Simulation summary

[r2SCAN meta-GGA] K(H2SO4)(HSO4) (space group P21/c): calculated smallest direct band-gap energy E_g,dir = 6.56 eV
[r2SCAN meta-GGA] Y2MgSnO6 (space group R3): average Bader charge of Y = 2.24 e, average Bader charge of Mg = 1.76 e, average Bader charge of Sn = 2.51 e, average Bader charge of O = -1.46 e